Compound & Symmetry & Case & Method & Onset of the high-absorption region (α ≥ 10/μm) [eV] & Reflectivity R(λ = 589 nm) [%] & Real refractive index (589 nm) & Extinction coefficient at 589 nm & Real refractive index (193 nm) & Extinction coefficient at 193 nm & measured \\
\hline
AgCuIn2Te4 & I-42m & - & M06-HF & 5.627 & 14.92 & 2.259 & 0.000 & 3.087 & 0.481 & - \\
ordered ZnS$_{0.2}$Te$_{0.8}$ & I$\bar{4}$, #82 & - & r2SCAN meta-GGA & 2.941 & 26.65 & 3.124 & 0.174 & 1.932 & 2.385 & - \\
Ba2LaAcO4Br2 & Amm2 & - & DFT (PBEsol) & 4.593 & 13.68 & 2.174 & 0.000 & 2.540 & 1.236 & - \\
ZnSiP$_{2}$ & Pna2$_{1}$, #33 & [100] axis strained uniaxially by -0.75% & r2SCAN meta-GGA & 2.981 & 30.65 & 3.480 & 0.001 & 1.783 & 2.747 & unstrained ZnSiP2 (I-42d): refractive index = 3.31 (at 600 nm, in the basal plane, 300 K) \\
HfK$_{2}$Br$_{5}$I & I4mm, #107 & at the lattice parameters of Tl$_{2}$HfBr$_{5}$I & M11 & 8.864 & 5.998 & 1.649 & 0.000 & 1.795 & 0.000 & - \\
AgAlTiSe4 & I-4 & - & CAM-B3LYP & 5.235 & 15.00 & 2.264 & 0.000 & 2.639 & 1.516 & - \\
Al$_{2}$Ga$_{2}$ZnMgO$_{8}$ & Imm2, #44 & - & mTASK & 6.629 & 6.257 & 1.667 & 0.000 & 1.876 & 0.128 & - \\
Ga4Al4P5As3 & Pmm2 & at 2 GPa & HSE06 hybrid DFT & 3.438 & 26.84 & 3.150 & 0.001 & 2.080 & 2.970 & - \\
Be$_{2}$ZnS$_{3}$ & Cc, #9 & - & SCAN & 4.980 & 17.06 & 2.407 & 0.000 & 3.749 & 1.446 & - \\
CaLa2ZrO6 & R-3 & - & DD-r²SCANH & 7.058 & 10.36 & 1.949 & 0.000 & 2.398 & 0.000 & - \\
cubic perovskite CaTlF$_{3}$ & - & - & HSE06 hybrid DFT & 5.925 & 5.671 & 1.625 & 0.000 & 2.135 & 0.316 & - \\
Al$_{6}$PAs$_{5}$ & R3, #146 & at the lattice parameters of Ga$_{6}$PAs$_{5}$ & HSE06 hybrid DFT & 3.666 & 24.71 & 2.977 & 0.000 & 1.895 & 2.994 & - \\
Pb$_{3}$CdSSe$_{3}$ & Imm2, #44 & Imm2-type order, 50% pairs of dissimilar atoms & M06 & 2.408 & 36.40 & 4.028 & 0.233 & 1.081 & 2.051 & - \\
Zr$_{2}$TiS$_{5}$Se & Cm, #8 & ε$_{biax}$ = -0.75% in the (001) plane & r²SCAN+D3(BJ) & 1.452 & 40.05 & 3.630 & 1.669 & 1.988 & 1.913 & - \\
YNaK$_{2}$Cl$_{6}$ & R$\bar{3}$, #148 & - & DFT (PBEsol) & 5.405 & 7.796 & 1.775 & 0.000 & 1.516 & 0.452 & - \\
NiKO$_{6}$I & P312, #149 & [0001] axis strained uniaxially by +1.2% & HSE06 hybrid DFT & 3.300 & 12.98 & 2.126 & 0.000 & 1.518 & 1.112 & - \\